Formula	Symmetry	Case	Theory	Result
IrTe6Br3	R-3c	193Ir Mössbauer spectrum	r2SCAN+rVV10	quadrupole splitting (Ir) -0.42 mm/s; field gradient Vzz (Ir) -2.72 ×10²¹ V/m²; field gradient's asymmetry (Ir) 0.00
Ti4AuC2Bi	P-6m2	197Au Mössbauer spectrum	DFT (r2SCAN)	quadrupole splitting (Au) -3.78 mm/s; field gradient Vzz (Au) -35.6 ×10²¹ V/m²; field gradient's asymmetry (Au) 0.00